First-principles data

crystal & system & functional & remark & ΔE‡ relative to the adsorbed reactants [eV] & TS energy relative to isolated reactants [eV] & ΔE‡_rev [eV] \\
\hline
α-cristobalite SiO2(101) with 4.9 single silanols per nm² & etch step (*O)3SiF + HF(g) → (*O)2SiF2 + *OH (HF breaking the Si-O back bond; biaxially strained by +4%), 1.76 nm² cell & r2SCAN+rVV10 & this method missed its lab check on barriers; a higher saddle may lie on the way & 1.58 & 0.79 & 1.20 \\